HSE06 run on monoclinic Hf0.5Zr0.5O2 of space group P21/c doped with La (12.5% of cation sites) and Ge (6.25% of cation sites), compensated by vacancies on 3.12% of O sites, unstressed, disorder represented by a single Hf13Zr13La4Ge2O62 quasirandom cell (remark: not checked against measurements) finished: theoretical E_gap (counting any defect levels) = 5.02 eV
HSE06 run on Sc+Mo co-substituted ZrO2 with the tetragonal P42/nmc structure (cation-site fractions: 6.25% Sc, 3.12% Mo), unstressed, disorder represented by a single Zr29Sc2MoO64 quasirandom cell (remark: not checked against measurements) finished: theoretical E_gap (counting any defect levels) = 3.93 eV
HSE06 on r2SCAN+rVV10 geometries run on antipolar Pbca phase of ZrO2 with La substituted on 12.5% of the cation sites and 3.12% of the O sites vacant for charge compensation, unstressed, disorder represented by a single Zr28La4O62 quasirandom cell (remark: not checked against measurements) finished: theoretical E_gap (counting any defect levels) = 5.16 eV
HSE06 on r2SCAN+rVV10 geometries run on non-polar orthorhombic (Pbcn) HfO2 with Ga on 12.5% of the cation sites and Nb on 12.5% of the cation sites, stress-free, one quasi-random Hf24Ga4Nb4O64 cell (remark: not checked against measurements) finished: theoretical E_gap (counting any defect levels) = 4.82 eV
HSE06 on r2SCAN+rVV10 geometries run on antipolar Pbca phase of HfO2 with Dy substituted on 18.8% of the cation sites and 4.69% of the O sites vacant for charge compensation, unstressed, disorder represented by a single Hf26Dy6O61 quasirandom cell (remark: not checked against measurements; a more distorted form of the stress-free antipolar phase is lower; 4f levels left out) finished: theoretical E_gap (counting any defect levels) = 5.57 eV
LDA run on lithium and indium co-doped zinc blende ZnO, 4.17 at.% Li and 4.17 at.% In on the cation sublattice, unstressed, disorder represented by a single Zn44Li2In2O48 quasirandom cell (remark: the same calculation in HSE06 missed its lab check) finished: theoretical E_gap (counting any defect levels) = 0.54 eV
HSE06 run on strontium-doped Hf0.5Zr0.5O2 in the polar Pca2_1 phase, Sr on 3.12% of cation sites with compensating V_O on 1.56% of O sites, unstressed, disorder represented by a single Zr16Hf15SrO63 quasirandom cell (remark: not checked against measurements) finished: theoretical E_gap (counting any defect levels) = 5.20 eV
HSE06 run on Ge-doped m-ZrO2 (P21/c), 18.8 cat% Ge, unstressed, disorder represented by a single Zr26Ge6O64 quasirandom cell (remark: not checked against measurements; the monoclinic phase is strongly distorted) finished: theoretical E_gap (counting any defect levels) = 5.27 eV
optB86b-vdW run on 5-layer stack of WSe2 in AbA BcB CbC BcB CaC stacking, stacking sequence read from the bottom up, capital letters denote anions (remark: not checked against measurements) finished: theoretical E_gap = 1.06 eV
PBEsol run on tetragonal (P42/nmc) HfO2 with Mo on 12.5% of the cation sites and compensating vacancies on 6.25% of the cation sites, stress-free, one quasi-random Hf26Mo4O64 cell (remark: not checked against measurements; the tetragonal cell is distorted, and is tetragonal only on average) finished: theoretical E_gap (counting any defect levels) = 2.14 eV
HSE06 run on polar orthorhombic ZrO2 (space group Pca2_1) with 3.12% of the cations replaced by Ba and 6.25% by Ta, unstressed, disorder represented by a single Zr29Ta2BaO64 quasirandom cell (remark: not checked against measurements) finished: theoretical E_gap (counting any defect levels) = 5.07 eV
optB86b-vdW run on vdW heterojunction of 1L HfS2 on 1L GaS with antiparallel AbbA-CbA stacking order, site letters run upward, cations lowercase and anions uppercase, layers constrained to equal in-plane lattice constants (remark: not checked against measurements) finished: theoretical E_gap = 0.95 eV
HSE06 on r2SCAN+rVV10 geometries run on wurtzite GaN, (0001) film at +2% biaxial strain (remark: this method missed its lab check) finished: theoretical E_gap = 3.00 eV
LDA run on rutile-structured TiO2 with Ti-site Si substitution (1 in 8 f.u.), (110)-oriented film under -2% biaxial strain, space group C2/m (remark: not checked against measurements; for one orientation of the dopants) finished: theoretical E_gap = 1.85 eV
r2SCAN+rVV10 run on wurtzite AlN:B with 8.33% cation substitution and B columns running along the c axis, unstrained Al44B4N48 supercell (remark: the same calculation in HSE06 missed its lab check) finished: theoretical E_gap (counting any defect levels) = 5.00 eV
HSE06 on r2SCAN+rVV10 geometries run on yttrium- and vanadium-doped TiO2 anatase (1 Y and 1 V in place of titanium in 8 formula units), most stable configuration found, cell and ions fully relaxed, Cm symmetry (remark: not checked against measurements; functionals give different space groups) finished: theoretical E_gap = 3.24 eV
HSE06 on r2SCAN+rVV10 geometries run on calcium and zirconium co-doped zinc blende GaN, 12.5 at.% Ca and 12.5 at.% Zr on the cation sublattice, unstressed, disorder represented by a single Ga36Ca6Zr6N48 quasirandom cell (remark: this method missed its lab check) finished: theoretical E_gap (counting any defect levels) = 2.54 eV
r2SCAN run on zinc-doped ZrO2 in the polar Pca2_1 phase, Zn on 3.12% of cation sites with compensating V_O on 1.56% of O sites, unstressed, disorder represented by a single Zr31ZnO63 quasirandom cell (remark: not checked against measurements) finished: theoretical E_gap (counting any defect levels) = 3.93 eV
HSE06 on r2SCAN+rVV10 geometries run on wurtzite AlN with 16.7% Lu on the cation sublattice, zero stress, single Al40Lu8N48 SQS, lowest-energy unconstrained switching path found, 48 f.u. reversed finished: theoretical E_gap (at the transition state) = 4.32 eV
HSE06 on r2SCAN+rVV10 geometries run on layered hexagonal phase of ZnO with a calcium cation fraction of 50%, constrained to stay flat, unstressed, disorder represented by a single Zn24Ca24O48 quasirandom cell (remark: this method missed its lab check) finished: theoretical E_gap (counting any defect levels) = 3.43 eV
PBEsol run on rutile TiO2 with 2 Ti replaced by Er and 1 oxygen vacancy in a supercell of 12 formula units, lowest-energy configuration found, zero stress, space group Pm (remark: not checked against measurements; the rutile cell can't hold a distortion that may lower it; its symmetry isn't settled; 4f levels left out) finished: theoretical E_gap = 2.00 eV
HSE06 on r2SCAN+rVV10 geometries run on Sn-substituted Hf0.5Zr0.5O2 with the tetragonal P42/nmc structure and an Sn cation fraction of 37.5%, unstressed, disorder represented by a single Sn12Hf10Zr10O64 quasirandom cell (remark: not checked against measurements) finished: theoretical E_gap (counting any defect levels) = 4.89 eV
HSE06 on r2SCAN+rVV10 geometries run on polar Pca2₁ phase of HfO2 with 12.5 cat.% Sc and F on 6.25% of anion sites, zero stress, one Hf28Sc4O60F4 SQS supercell, coherent switching path through the t-phase (remark: the tetragonal structure is distorted) finished: theoretical E_gap (at the transition state) = 6.28 eV
HSE06 on r2SCAN+rVV10 geometries run on antipolar orthorhombic (Pbca) HfO2 with La on 6.25% of the cation sites and compensating vacancies on 1.56% of the O sites, with the dopants filling adjacent cation planes in turn, normal to the polar phase's c axis, unstrained Hf30La2O63 supercell (remark: not checked against measurements) finished: theoretical E_gap (counting any defect levels) = 4.89 eV